Relaxed structures from a DFT study of Ta on Si's site at the perfect 60° dislocation in Si (Fd-3m)

They can include metastable forms and reference structures, such as a clean host or a free molecule. Learned potentials proposed many of the starting structures, and made any amorphous part.

The defect in the dipole's cell (Si575Ta, net moment 1 μB), relaxed in r2SCAN:
576
Lattice="18.2425 -18.9558 -1.0481 21.6862 18.9558 0.6063 0 0 15.3992" pbc="T T T"
Si 23.986 -0.37 -0.245
Si 22.131 -3.536 -0.052
Si 17.632 -2.763 -0.069
Si 24.349 -2.719 -0.058
Si 19.815 -16.196 0.015
Si 22.104 -15.398 0.025
Si 20.061 -6.712 0.043
Si 22.275 -5.906 0.036
Si 15.483 -3.602 0.003
Si 15.458 -15.432 0.069
Si 15.624 -13.084 0.138
Si 22.272 -13.028 0.071
Si 24.548 -12.263 0.109
Si 17.832 -12.249 0.089
Si 17.889 -9.889 0.105
Si 24.598 -9.864 0.102
Si 20.103 -9.078 0.078
Si 13.5 -6.844 0.145
Si 26.845 -6.624 0.101
Si 15.642 -5.957 0.084
Si 11.303 -3.185 0.142
Si 13.532 -9.164 0.177
Si 26.857 -9.06 0.156
Si 29.113 -5.767 0.171
Si 29.21 -3.316 0.176
Si 11.334 -9.901 0.344
Si 10.897 -0.936 0.33
Si 31.645 -2.624 0.425
Si 9.132 -6.151 0.481
Si 38.792 -0.421 0.524
Si 32.242 -0.303 0.533
Si 6.917 -6.794 0.602
Si 9.148 -3.863 0.587
Si 34.518 0.393 0.556
Si 34.922 2.729 0.738
Si 4.995 -2.746 0.759
Si 30.777 3.815 0.938
Si 33.009 6.745 0.889
Si 5.436 -0.41 0.973
Si 7.712 0.309 1.04
Si 1.143 0.416 0.98
Si 30.793 6.108 1.013
Si 8.398 2.62 1.133
Si 28.601 9.854 1.135
Si 28.635 3.085 1.313
Si 10.841 3.289 1.337
Si 10.84 5.744 1.291
Si 26.449 6.791 1.299
Si 13.09 9.061 1.311
Si 26.405 9.116 1.287
Si 24.305 13.072 1.349
Si 17.677 5.91 1.425
Si 24.293 5.951 1.379
Si 13.093 6.634 1.354
Si 19.887 6.71 1.42
Si 19.838 9.073 1.398
Si 15.347 9.86 1.374
Si 22.047 9.883 1.371
Si 22.099 12.242 1.397
Si 15.399 12.254 1.38
Si 17.671 13.021 1.419
Si 24.461 15.423 1.423
Si 29.22 0.878 1.492
Si 15.624 2.723 1.485
Si 22.312 2.747 1.519
Si 17.831 3.545 1.501
Si 24.447 3.604 1.458
Si 17.841 15.388 1.476
Si 20.123 16.192 1.484
Si 13.982 -0.461 1.669
Si 20.593 -0.405 1.69
Si 16.121 0.386 1.652
Si 22.79 0.411 1.669
Si 27.229 -0.26 1.77
Si 18.771 -3.562 1.869
Si 25.564 -3.482 1.901
Si 14.381 -2.812 1.922
Si 20.958 -2.754 1.851
Si 16.504 -16.236 1.976
Si 18.745 -15.397 1.951
Si 18.922 -13.037 2.004
Si 21.163 -12.234 1.996
Si 21.221 -9.864 2.002
Si 16.8 -9.093 2.037
Si 23.461 -9.071 2.016
Si 16.746 -6.741 2.009
Si 23.43 -6.688 1.974
Si 18.931 -5.922 1.96
Si 25.668 -5.869 2.01
Si 12.369 -3.912 2.045
Si 27.815 -2.603 1.983
Si 14.582 -12.255 2.076
Si 14.616 -9.921 2.099
Si 27.976 -9.913 2.103
Si 30.244 -6.613 2.138
Si 12.438 -6.195 2.122
Si 10.236 -9.172 2.307
Si 32.539 -5.894 2.264
Si 32.697 -3.516 2.343
Si 10.233 -6.87 2.367
Si 35.023 -2.767 2.378
Si 5.87 -5.967 2.55
Si 8.13 -2.955 2.547
Si 35.517 -0.434 2.474
Si 37.778 0.38 2.476
Si 31.327 0.707 2.458
Si 5.943 -3.639 2.65
Si 33.985 3.629 2.698
Si 10.851 -0.902 2.775
Si 31.79 2.968 2.81
Si 34.065 5.954 2.788
Si 2.187 -0.392 2.906
Si 4.477 0.407 2.942
Si 8.572 -0.672 2.96
Si 4.948 2.745 2.998
Si 29.71 6.824 2.982
Si 29.697 9.127 3.038
Si 7.296 3.467 3.06
Si 7.418 5.86 3.091
Si 27.544 6.043 3.221
Si 9.707 6.603 3.191
Si 11.966 9.904 3.217
Si 25.315 9.928 3.207
Si 12.148 2.622 3.317
Si 27.642 3.718 3.325
Si 14.284 5.875 3.299
Si 21.008 5.917 3.347
Si 16.519 6.689 3.336
Si 23.188 6.738 3.303
Si 16.484 9.069 3.308
Si 23.137 9.09 3.288
Si 18.721 9.86 3.322
Si 18.777 12.228 3.341
Si 25.35 12.257 3.252
Si 21.015 13.036 3.332
Si 18.993 2.746 3.445
Si 25.553 2.805 3.387
Si 14.394 3.492 3.374
Si 21.173 3.556 3.423
Si 21.194 15.395 3.398
Si 23.436 16.227 3.375
Si 12.695 0.303 3.497
Si 17.245 -0.422 3.611
Si 19.415 0.402 3.591
Si 23.928 -0.392 3.653
Si 26.087 0.495 3.684
Si 15.497 -3.602 3.847
Si 22.125 -3.549 3.797
Si 17.645 -2.766 3.785
Si 24.345 -2.735 3.808
Si 19.812 -16.193 3.868
Si 15.473 -15.43 3.922
Si 22.097 -15.392 3.875
Si 22.267 -13.025 3.921
Si 17.84 -12.25 3.942
Si 20.104 -9.081 3.927
Si 20.057 -6.716 3.891
Si 15.646 -5.956 3.939
Si 22.271 -5.917 3.887
Si 11.226 -3.003 3.855
Si 15.631 -13.076 3.983
Si 24.543 -12.262 3.956
Si 17.891 -9.889 3.956
Si 24.594 -9.867 3.951
Si 26.852 -9.068 4.009
Si 13.518 -6.873 4.05
Si 26.849 -6.64 3.959
Si 29.101 -5.748 4.026
Si 29.12 -3.288 3.989
Si 13.546 -9.183 4.058
Si 11.34 -9.905 4.202
Si 31.549 -2.645 4.231
Si 9.141 -6.101 4.32
Si 6.926 -6.757 4.446
Si 9.141 -3.802 4.412
Si 38.809 -0.428 4.39
Si 32.163 -0.327 4.351
Si 34.467 0.404 4.389
Si 5.02 -2.749 4.625
Si 34.936 2.738 4.593
Si 33.015 6.743 4.747
Si 1.135 0.421 4.831
Si 30.808 3.793 4.798
Si 5.534 -0.422 4.864
Si 30.799 6.089 4.872
Si 7.88 0.287 4.977
Si 8.43 2.626 4.994
Si 28.6 9.89 4.985
Si 10.846 5.749 5.145
Si 26.42 6.861 5.107
Si 26.393 9.171 5.115
Si 10.856 3.297 5.196
Si 24.292 5.949 5.219
Si 13.097 6.635 5.205
Si 13.091 9.062 5.164
Si 19.836 9.074 5.246
Si 15.35 9.851 5.23
Si 22.044 9.892 5.216
Si 15.405 12.239 5.242
Si 22.099 12.25 5.247
Si 24.311 13.071 5.201
Si 15.609 2.721 5.33
Si 28.714 2.979 5.281
Si 17.82 3.539 5.347
Si 24.44 3.592 5.298
Si 17.671 5.907 5.273
Si 19.882 6.708 5.267
Si 17.676 13.01 5.275
Si 17.856 15.375 5.341
Si 24.476 15.424 5.283
Si 20.131 16.186 5.34
Si 22.296 2.754 5.36
Si 13.855 -0.504 5.49
Si 20.555 -0.413 5.538
Si 16.024 0.375 5.482
Si 22.715 0.413 5.524
Si 18.77 -3.571 5.723
Si 20.953 -2.759 5.702
Si 27.264 -0.318 5.666
Si 16.506 -16.233 5.835
Si 18.747 -15.401 5.809
Si 23.421 -6.701 5.828
Si 18.935 -5.929 5.813
Si 12.297 -3.741 5.809
Si 25.551 -3.503 5.776
Si 14.384 -2.814 5.759
Si 18.921 -13.04 5.861
Si 14.591 -12.277 5.933
Si 21.162 -12.239 5.851
Si 21.216 -9.87 5.856
Si 16.802 -9.096 5.889
Si 23.456 -9.082 5.869
Si 16.751 -6.742 5.861
Si 12.392 -6.066 5.939
Si 25.657 -5.886 5.864
Si 27.799 -2.635 5.858
Si 14.63 -9.951 5.96
Si 27.975 -9.914 5.955
Si 30.235 -6.608 5.984
Si 10.241 -9.147 6.15
Si 32.528 -5.882 6.105
Si 10.225 -6.844 6.208
Si 32.656 -3.496 6.162
Si 35.001 -2.762 6.215
Si 35.491 -0.429 6.309
Si 37.766 0.384 6.322
Si 31.381 0.655 6.305
Si 5.887 -5.959 6.41
Si 8.193 -2.953 6.422
Si 29.097 0.896 6.397
Si 5.989 -3.628 6.516
Si 33.997 3.623 6.559
Si 34.07 5.949 6.643
Si 2.164 -0.391 6.745
Si 31.81 2.944 6.667
Si 4.436 0.417 6.756
Si 4.943 2.749 6.841
Si 29.704 6.852 6.819
Si 8.774 -0.728 6.917
Si 7.294 3.48 6.901
Si 7.415 5.868 6.936
Si 29.701 9.151 6.88
Si 27.496 6.182 7.032
Si 9.706 6.606 7.041
Si 27.568 3.899 7.079
Si 23.18 6.754 7.135
Si 23.135 9.103 7.129
Si 11.964 9.909 7.067
Si 25.318 9.932 7.063
Si 25.362 12.263 7.107
Si 12.152 2.59 7.176
Si 25.552 2.806 7.219
Si 14.394 3.479 7.228
Si 14.284 5.865 7.151
Si 21.004 5.92 7.195
Si 16.518 6.682 7.19
Si 16.484 9.061 7.162
Si 18.721 9.855 7.175
Si 18.777 12.223 7.197
Si 21.014 13.03 7.186
Si 23.425 16.225 7.223
Si 18.983 2.746 7.29
Si 21.16 3.558 7.268
Si 21.189 15.39 7.255
Si 17.226 -0.421 7.435
Si 12.762 0.276 7.42
Si 19.4 0.401 7.436
Si 23.822 -0.397 7.491
Si 25.955 0.454 7.474
Si 17.631 -2.763 7.628
Si 19.812 -16.2 7.726
Si 22.1 -15.402 7.731
Si 20.051 -6.723 7.746
Si 22.263 -5.923 7.74
Si 15.482 -3.6 7.702
Si 22.111 -3.557 7.651
Si 24.319 -2.733 7.662
Si 15.467 -15.439 7.786
Si 15.625 -13.087 7.847
Si 22.268 -13.033 7.775
Si 17.833 -12.253 7.796
Si 24.544 -12.27 7.811
Si 17.886 -9.894 7.809
Si 24.593 -9.874 7.805
Si 20.098 -9.086 7.781
Si 13.502 -6.837 7.846
Si 26.846 -6.646 7.812
Si 15.644 -5.954 7.785
Si 11.305 -3.183 7.842
Si 13.539 -9.156 7.879
Si 26.85 -9.073 7.861
Si 29.099 -5.757 7.886
Si 29.099 -3.301 7.853
Si 11.339 -9.886 8.047
Si 10.9 -0.933 8.029
Si 31.541 -2.645 8.078
Si 9.133 -6.146 8.185
Si 32.21 -0.339 8.224
Si 6.918 -6.787 8.307
Si 9.15 -3.859 8.289
Si 38.784 -0.423 8.254
Si 34.487 0.388 8.258
Si 4.997 -2.747 8.46
Si 34.932 2.723 8.455
Si 30.783 3.842 8.618
Si 33.018 6.765 8.59
Si 5.438 -0.411 8.674
Si 7.714 0.308 8.74
Si 1.138 0.412 8.696
Si 30.802 6.127 8.707
Si 8.398 2.619 8.832
Si 28.598 9.862 8.845
Si 29.033 0.94 8.85
Si 28.611 3.191 8.994
Si 10.842 3.288 9.037
Si 10.841 5.742 8.99
Si 26.406 6.863 8.982
Si 13.091 9.055 9.008
Si 26.385 9.169 8.982
Si 24.404 3.635 9.093
Si 17.677 5.909 9.126
Si 24.268 5.977 9.056
Si 13.095 6.63 9.052
Si 19.886 6.71 9.12
Si 19.839 9.072 9.098
Si 15.347 9.857 9.077
Si 22.047 9.883 9.07
Si 22.1 12.241 9.098
Si 15.397 12.251 9.087
Si 17.67 13.018 9.124
Si 24.307 13.068 9.05
Si 24.464 15.42 9.125
Si 15.623 2.722 9.187
Si 22.281 2.755 9.204
Si 17.831 3.544 9.203
Si 17.835 15.387 9.19
Si 20.119 16.189 9.192
Si 13.984 -0.461 9.371
Si 20.545 -0.408 9.409
Si 27.171 -0.271 9.427
Si 16.123 0.386 9.356
Si 22.72 0.418 9.408
Si 18.756 -3.569 9.569
Si 25.547 -3.489 9.622
Si 14.382 -2.812 9.623
Si 20.938 -2.756 9.55
Si 16.492 -16.242 9.696
Si 18.736 -15.402 9.661
Si 18.916 -13.042 9.711
Si 21.159 -12.239 9.7
Si 21.216 -9.87 9.706
Si 16.788 -9.105 9.74
Si 23.455 -9.078 9.719
Si 16.738 -6.751 9.711
Si 23.422 -6.697 9.677
Si 18.922 -5.93 9.663
Si 25.656 -5.877 9.71
Si 12.37 -3.912 9.747
Si 27.781 -2.591 9.712
Si 14.557 -12.275 9.779
Si 14.602 -9.938 9.802
Si 27.976 -9.922 9.804
Si 30.239 -6.633 9.827
Si 12.438 -6.195 9.825
Si 10.236 -9.169 10.01
Si 32.522 -5.88 9.958
Si 32.634 -3.492 10.019
Si 31.12 0.676 10.038
Si 10.234 -6.869 10.071
Si 34.978 -2.762 10.072
Si 8.131 -2.953 10.249
Si 35.437 -0.426 10.206
Si 37.727 0.379 10.193
Si 5.87 -5.965 10.255
Si 5.945 -3.638 10.352
Si 33.925 3.594 10.396
Si 10.853 -0.901 10.475
Si 31.721 2.897 10.479
Si 34.036 5.922 10.487
Si 2.193 -0.397 10.612
Si 4.481 0.405 10.644
Si 8.574 -0.67 10.66
Si 4.951 2.743 10.7
Si 29.709 6.817 10.682
Si 29.701 9.122 10.744
Si 7.298 3.465 10.761
Si 7.418 5.857 10.791
Si 27.508 6.141 10.889
Si 9.708 6.598 10.892
Si 11.967 9.894 10.913
Si 25.311 9.934 10.925
Si 12.15 2.622 11.018
Si 25.489 2.879 11.011
Si 27.556 3.847 10.956
Si 14.286 5.875 10.999
Si 16.521 6.689 11.039
Si 23.184 6.741 11.002
Si 16.485 9.068 11.01
Si 23.135 9.092 10.988
Si 18.723 9.858 11.024
Si 18.779 12.226 11.043
Si 25.349 12.26 10.962
Si 21.018 13.031 11.035
Si 18.994 2.746 11.149
Si 14.397 3.492 11.076
Si 21.174 3.561 11.127
Si 21.005 5.919 11.051
Si 21.195 15.39 11.101
Si 23.439 16.221 11.078
Si 12.697 0.303 11.199
Si 17.235 -0.427 11.324
Si 19.402 0.4 11.315
Si 26.059 0.608 11.302
Si 23.934 -0.36 11.363
Si 15.489 -3.614 11.549
Si 22.109 -3.54 11.494
Si 17.637 -2.774 11.488
Si 24.317 -2.712 11.498
Si 19.815 -16.196 11.569
Si 15.423 -15.443 11.627
Si 22.099 -15.394 11.575
Si 22.268 -13.027 11.621
Si 17.823 -12.257 11.644
Si 20.097 -9.083 11.629
Si 20.055 -6.717 11.592
Si 15.632 -5.974 11.641
Si 22.268 -5.91 11.587
Si 11.227 -3.002 11.556
Si 15.608 -13.09 11.686
Si 24.542 -12.265 11.657
Si 17.883 -9.896 11.658
Si 24.592 -9.872 11.651
Si 26.848 -9.075 11.707
Si 26.845 -6.651 11.653
Si 29.094 -5.78 11.713
Si 29.097 -3.34 11.693
Si 13.515 -9.219 11.758
Si 13.502 -6.901 11.751
Si 11.305 -9.964 11.9
Si 31.489 -2.631 11.924
Si 9.14 -6.1 12.022
Si 6.927 -6.76 12.148
Si 9.142 -3.801 12.113
Si 38.799 -0.429 12.085
Si 31.89 -0.273 12.089
Si 34.294 0.406 12.098
Si 5.021 -2.748 12.325
Si 34.869 2.716 12.301
Si 32.949 6.667 12.444
Si 1.129 0.419 12.527
Si 30.661 3.605 12.481
Si 5.54 -0.423 12.564
Si 30.732 5.948 12.56
Si 7.884 0.288 12.678
Si 8.433 2.626 12.694
Si 28.602 9.887 12.687
Si 28.485 2.843 12.824
Si 10.848 5.748 12.845
Si 26.425 6.856 12.834
Si 26.396 9.167 12.832
Si 10.857 3.297 12.896
Si 24.29 5.959 12.923
Si 13.098 6.635 12.905
Si 13.092 9.06 12.861
Si 19.838 9.072 12.95
Si 15.348 9.859 12.927
Si 22.048 9.883 12.923
Si 15.399 12.252 12.933
Si 24.312 13.066 12.911
Si 15.613 2.722 13.034
Si 24.447 3.61 12.991
Si 17.674 5.906 12.977
Si 19.885 6.707 12.974
Si 22.101 12.242 12.95
Si 17.672 13.016 12.97
Si 17.839 15.381 13.028
Si 24.478 15.42 12.987
Si 20.12 16.186 13.034
Si 27.637 0.582 13.102
Si 22.307 2.763 13.065
Si 17.827 3.538 13.054
Si 13.85 -0.507 13.193
Si 16.017 0.374 13.19
Si 22.749 0.425 13.242
Si 20.58 -0.407 13.252
Si 18.767 -3.573 13.425
Si 25.554 -3.456 13.435
Si 20.95 -2.756 13.405
Si 16.494 -16.233 13.523
Si 18.74 -15.4 13.501
Si 21.163 -12.234 13.549
Si 23.433 -6.682 13.525
Si 18.928 -5.934 13.512
Si 25.67 -5.852 13.546
Si 12.296 -3.747 13.509
Si 14.382 -2.817 13.46
Si 27.803 -2.593 13.513
Si 18.92 -13.039 13.556
Si 14.54 -12.319 13.631
Si 21.221 -9.863 13.554
Si 16.782 -9.115 13.588
Si 23.462 -9.069 13.566
Si 16.743 -6.755 13.561
Si 12.387 -6.074 13.638
Si 14.605 -9.984 13.658
Si 27.977 -9.913 13.652
Si 30.244 -6.613 13.667
Si 10.236 -9.162 13.846
Si 32.529 -5.866 13.801
Si 32.65 -3.472 13.843
Si 10.223 -6.856 13.905
Si 34.994 -2.754 13.906
Si 35.446 -0.414 13.972
Si 37.739 0.385 14.001
Si 5.887 -5.959 14.11
Si 8.191 -2.953 14.122
Si 5.988 -3.629 14.216
Si 30.948 0.503 14.163
Si 33.852 3.528 14.26
Si 34.008 5.872 14.34
Si 2.168 -0.391 14.436
Si 31.63 2.783 14.389
Si 4.439 0.418 14.451
Si 4.948 2.75 14.539
Si 29.713 6.819 14.508
Si 8.773 -0.728 14.619
Si 7.297 3.481 14.601
Si 7.417 5.869 14.636
Si 29.702 9.125 14.572
Si 27.53 6.104 14.732
Si 9.708 6.607 14.741
Si 27.61 3.803 14.768
Si 23.141 9.092 14.84
Si 11.967 9.907 14.767
Si 25.326 9.917 14.782
Si 25.365 12.252 14.817
Ta 28.745 -0.738 14.946
Si 12.152 2.59 14.876
Si 25.552 2.841 14.94
Si 14.393 3.481 14.929
Si 14.283 5.867 14.852
Si 21.013 5.918 14.902
Si 16.517 6.684 14.889
Si 23.194 6.741 14.855
Si 16.482 9.064 14.858
Si 18.72 9.857 14.874
Si 18.775 12.224 14.891
Si 21.013 13.029 14.884
Si 21.186 15.388 14.946
Si 23.422 16.227 14.919
Si 18.999 2.747 14.997
Si 21.182 3.558 14.98
Si 17.232 -0.42 15.136
Si 12.756 0.275 15.121
Si 19.41 0.401 15.139
Si 26.148 0.537 15.116
